InGaZnO₄ [P2/m, No. 10], W-for-In substitution paired with an In vacancy, Ga and Zn ordered in rows, charge +2, spin 1, on the In site with 6 O at a mean 2.19 Å and the In site with 6 O at a mean 2.19 Å, about C2 symmetry, nucleus: In with 6 O at 2.11 to 2.22 Å, 2.22 Å from the atom with the most spin, mean of 2 alike
functional: HSE06
CQ(¹¹⁵In): 155 MHz
electric field gradient asymmetry parameter: 0.37
atomic spin population (Voronoi partitioning): -0.005 electrons
atomic s spin population ρs (PAW sphere): -0.004 electrons
integrated p spin density inside the atomic PAW sphere: -0.005 electrons

bixbyite In2O3 [Ia-3], Cu on In's site, charge +1, spin 3/2, on the In site with 6 O at a mean 2.18 Å, about C1 symmetry, nucleus: In with 6 O at 2.11 to 2.26 Å, 3.97 Å from the atom with the most spin
functional: r2SCAN on HSE06 geometries
remark: the ground state is unsure
CQ(¹¹⁵In): -122 MHz
atomic spin population (Voronoi partitioning): -0.006 electrons